DFT results

- (010) In<sub>3</sub>PAsSb surface in Cm, 8.7 Å thick film: r2SCAN ionization potential 5.11 eV